First-principles data

tetragonal Ba2Sb(110) surface (space group I4/mmm) | r2SCAN+rVV10 | surface energy γ: 0.44 J m-2
monoclinic Na2PbHg3Cl12 (space group P2/m) | HSE06+D3 | formation energy from the elements: -1.06 eV atom⁻¹